Simulation summary

| crystal | space group | method | ΔHf [eV per atom] |
|---|---|---|---|
| C8H6BrNS | P2_12_12_1, #19 | r²SCAN+rVV10 | 0.09 |
| FeRu2Rh9 | P4/mmm, #123 | r2SCAN meta-GGA | -0.01 |
| GeOSe | I212121 | r2SCAN meta-GGA | -0.94 |
| Rb2NaAmF6 | I4/m, #87 | r2SCAN meta-GGA | -3.35 |
| WFe2Be | Fm-3m, #225 | r2SCAN meta-GGA | 0.11 |
| CeBi2O4Br | P4/mmm | r²SCAN+U | -2.20 |
| Cs3Rb2AtO6 | C2/m | r2SCAN meta-GGA | -1.21 |
| UAl | Pmma, #51 | r2SCAN meta-GGA | -0.20 |
| Na2Pu2O7 | C2/m, #12 | r2SCAN meta-GGA | -2.60 |
| (C4H10N2)(C6H6O2) | P-1, #2 | r²SCAN+rVV10 | -0.23 |
| CaMg4Au5 | P4/mmm, #123 | r2SCAN meta-GGA | -0.64 |
| ReTc2Se4 | P1, #1 | r2SCAN meta-GGA | -0.51 |
| ScMgCu4 | F-43m, #216 | r2SCAN meta-GGA | -0.23 |
| Zr4CuAu | P4/mmm, #123 | r2SCAN meta-GGA | -0.29 |
| SrIn4Ga3 | P4/mmm | r2SCAN meta-GGA | -0.26 |
| KCuCrF6 | Pnma | r²SCAN+U | -2.71 |
| LaYNi2P2 | P-3m1, #164 | r2SCAN meta-GGA | -1.30 |
| Y4CuS2 | Cmcm | r2SCAN meta-GGA | -1.37 |
| Ba2AgGa4Ge3 | P-4m2, #115 | r2SCAN meta-GGA | -0.39 |
| AcBrClF | R3m, #160 | r²SCAN+rVV10 | -3.30 |
| La5Ge3S | P6_3/mcm, #193 | r2SCAN meta-GGA | -1.24 |
| KCrGeS3 | P2_1/m, #11 | r2SCAN meta-GGA | -0.96 |
| BaAgAuIn | R3m, #160 | r2SCAN meta-GGA | -0.49 |
| PdSbO4 | Pnc2 | r2SCAN meta-GGA | -1.03 |